First-principles data

compound  system  functional  remark  zero-point energy correction to the activation energy for diffusion [eV]
an extra B atom in amorphous WN  mean over cells  r2SCAN meta-GGA  not checked against measurements; a most stable site has a host atom moved to another place, and a lower one may have been missed; one hop may have a higher saddle; an unconverged hop may be higher; a learned potential made the glass  -0.04